Simulation summary

r2SCAN+rVV10 predicts that ordered GaTe0.5Se0.5 (R3m, #160) (remark: doubtful: it includes the strain energy of another functional's geometry) has an energy of formation of -0.5 eV per atom.
r2SCAN gives HfV5CN5 (P3m1) (-2.4% biaxial strain in the (0001) plane) a lattice constant a of 2.779 Å, a lattice constant c of 16.15 Å, a density of 7.917 g/cm³, a mean distance to the nearest neighbour of 2.068 Å, a shortest distance from V to its first shell of neighbours of 2.032 Å and a longest distance from V to its first shell of neighbours of 2.087 Å.
PBEsol gives L12 Cu3Ag ((001)-plane biaxial strain: +2%) a volume of 13 Å³ per atom.
PBE gives MnWAl2 (P4/mmm, #123) (in the unit cell of MnFeAl2) a density of states within about 0.2 eV of the Fermi level of 0.847 states/eV per atom, a mean Fermi velocity of 3.660 10⁵ m/s, a spin polarisation near the Fermi level of -23.30 % and a largest spin moment on one atom of 2.332 μB.
PBEsol gives PbGeSi4N8 (Pm) (remark: without LO-TO splitting) a top optical phonon of 983 cm⁻¹.
vdW-DF-C09 predicts that PbSi2CGe2 (P3m1) (+1.6% biaxial strain in the (0001) plane, other dimensions held) has a density of states within about 0.2 eV of the Fermi level of 0.249 states/eV per atom.
vdW-DF-C09 predicts that VPtSi (P-62m) (remark: not the ground state) has a density of states within about 0.2 eV of the Fermi level of 0.653 states/eV per atom, a spin polarisation near the Fermi level of 18.74 % and a largest spin moment on one atom of 1.067 μB.
revPBE predicts that NiSbSe4 (P2/m) (+0.75% biaxial strain in the (001) plane) has a density of states within about 0.2 eV of the Fermi level of 0.542 states/eV per atom, an energy relative to the unstrained cell of 0.636 meV/atom and a mean in-plane stress, positive in tension of 0.525 GPa.
TPSS gives Li2MnF5 (C2/c) (remark: not the ground state) a largest spin moment on one atom of 3.193 μB.
SevenNet-l3i5 (machine-learned potential) predicts that Cr2HfCN2 (I4/mmm, #139) (remark: not the ground state) has a shear modulus (Hill average) of 135.1 GPa, a Young's modulus (Hill average) of 348.0 GPa, an elastic constant C11 of 445.2 GPa, an elastic constant C12 of 249.2 GPa, an elastic constant C13 of 131.8 GPa and an elastic constant C33 of 550.9 GPa.
SevenNet-l3i5 (machine-learned potential) gives PbGeTi2O6 (P4/mmm) a volume of 12 Å³ per atom.
PET-OMat-S (machine-learned potential) gives ScGa4Al3N8 (Pm, #6) (uniaxial strain ∥ [100]: -2%) an energy relative to the unstrained cell of 3.723 meV/atom and a uniaxial stress, positive in tension of -5.081 GPa.
LDA predicts that Sn2HfTiO6 (Fm-3m, #225) has a volume of 12 Å³ per atom.
LDA gives AlCoO3 (Pm-3m) a net moment of 0.2 μB per atom.
r2SCAN+SOC gives LaIrSi3 (I4mm, #107) ((001)-plane biaxial strain: -2%) a density of states within about 0.2 eV of the Fermi level of 0.276 states/eV per atom, an energy relative to the unstrained cell of 11.08 meV/atom and a mean in-plane stress, positive in tension of -5.029 GPa.
PBE gives zinc-blende ZnSe (F-43m) a calculated band gap of 1.1 eV. When ZnSe (F-43m) is measured, the band gap is 2.6 eV (300 K).